clean (110) facet of W, reaction SiH3(NSi2H6) → SiH2(NSi2H6)* + H* at a full inhibitor layer of aniline (bound by aniline → C6H6N* + ½ H2; 2.0 per nm²), less one molecule per cell,, 1.48 nm² supercell
functional: r²SCAN+rVV10
atoms-in-molecules (AIM) charge of the reacting W atom at the transition state: 0.20 e
atoms-in-molecules (AIM) charge of the reacting Si atom at the transition state: 1.86 e
atoms-in-molecules (AIM) charge of the reacting H atom at the transition state: -0.38 e